H-Si(110) surface with each top Si atom singly terminated, etch step (*Si)(*SiH)2Si(OH) + H2O(g) → (*SiH)2Si(OH)2 + *SiH (H2O breaking the Si-Si back bond), 1.25 nm² surface cell
functional: transition-state theory on HSE06-D3(BJ)//r²SCAN+rVV10
remark: r2SCAN+rVV10 missed its lab check on barriers
log10 of the rate of crossing the barrier in s⁻¹ (from the gas at 1 Torr, per free site, 25 °C): -16.9
log10 of the rate of crossing the barrier in s⁻¹ (from the gas at 1 Torr, per free site, 250 °C): -8.5
log10 of the rate of crossing the barrier in s⁻¹ (from the gas at 1 Torr, per free site, 600 °C): -4.0
log10 of the rate constant of crossing the barrier in s⁻¹ (from the adsorbed state, 25 °C): -12.5
log10 of the rate constant of crossing the barrier in s⁻¹ (from the adsorbed state, 250 °C): -2.0
log10 of the rate constant of crossing the barrier in s⁻¹ (from the adsorbed state, 600 °C): 3.6